First-principles data

tin diffusion along the CSL heterointerface of Cu(111) and Ru(0001), matched at 13:12 surface cells, rotated by 16.1°, Ru strained by -2.7% and -2.7%
functional: r²SCAN
remark: this method missed its lab check; an idealized interface
relative energy of substitutional Sn, referenced to the most stable Sn state there: 0.00 eV
ΔE(Sn_Cu–V_Cu) vs. the lowest-energy Sn configuration there: 0.49 eV